Computed values

| crystal | case | theory | remark | ¹⁷O NMR quadrupolar coupling parameter C_Q [MHz] |
|---|---|---|---|---|
| underdense amorphous InGaZnO4 of density 5.24 g/cm³ | O atom (bonded to 2 In and 1 Zn; 2.73 Å from the defect) at an O vacancy holding one H (charge +1; as H on metal; the missing O was bonded to 1 In and 2 Zn; nearest metals In at 1.9 Å, Zn at 2.2 Å, Zn at 2.3 Å, Zn at 3.3 Å and In at 4.1 Å) | HSE06 on r²SCAN geometries | such values missed their lab check; a learned potential made the glass; includes a lasting rearrangement of the glass | 6.37 |